Simulation summary

1. HBr on Mo(110) with 6.2 preadsorbed I atoms per nm², simulation cell of 1.12 nm² in the surface plane: rev-vdW-DF2 shortest Br–Mo bond length between adsorbate and surface 2.75 Å, intramolecular Br–H bond length of the adsorbed species 1.55 Å